DFT results

L21 AlFeCo2 (-1% biaxial strain in the (001) plane) was studied in r²SCAN+rVV10, where its total magnetic moment per atom equals 1.25 Bohr magnetons per atom. Experimentally, unstrained AlFeCo2 (L2_1, Fm-3m) has a saturation moment per atom of 1.23 μB. Within PET-MAD-S 1.6 (machine-learned potential), rhombohedral RhRbCs2F6 (R-3) (remark: doubtful) is found to have a Debye temperature derived from elastic moduli of 228.0 K. rhombohedral NiPdSi4 (R-3m) was studied in DFT (r2SCAN), where its volumetric mass density equals 5.286 g/cm^3, its mean nearest-neighbour distance equals 2.365 Å, its lattice constant a equals 3.938 Å, its cell parameter along the c axis equals 19.47 Å and its average distance from the Pd site to its 8 nearest neighbors equals 2.469 Å. Within r²SCAN+D3(BJ)-ATM, Pd3Pt3Ag2 (C2/m) is found to have a D(E) averaged from about 0.4 eV below to about 0.4 eV above E_F of 0.892 states/eV per atom. Within DFT-PBEsol, rhombohedral BiKSe2 (R3m) is found to have a static ε_r of 30.3. tetragonal Ga2AuLa3 (P4/mmm) (-1.5% biaxial strain in the (001) plane) was studied in DFT-PBEsol, where its calculated E_gap equals 0.00 eV. LiHfNO (Pmmn) was studied in DFT-PBEsol (remark: doubtful: two programs disagree under PBEsol; without LO-TO splitting), where its highest Γ-point phonon frequency equals 619 cm⁻¹. trigonal Sc2C (P-3m1) (-0.5% biaxial strain in the (0001) plane) was studied in MS-PBEl, where its D(E) averaged from about 0.2 eV below to about 0.2 eV above E_F equals 0.767 states/eV per atom, its mean carrier speed at the Fermi energy equals 2.183 10⁵ m/s, its strain energy E_s equals 0.760 meV atom⁻¹ and its direction-averaged in-plane stress σ_ip (positive for tension) equals -1.128 GPa. triclinic PdSiS4 (P-1) was studied in rVV10, where its cell volume per atom equals 19.1 Å3/atom. Within DFT-PBEsol, Ga2ZnSnN4 (Pm) is found to have an E_f of -0.27 eV per atom. hexagonal Cu3Ni2Zn (P6/mmm) was studied in PET-OMat-S (machine-learned potential), where its incompressibility equals 136 GPa. rhombohedral CrCoF6 (R-3) was studied in hybrid DFT (HSE06) (remark: not the ground state), where its highest spin magnetic moment among all atomic sites equals 3.354 μB.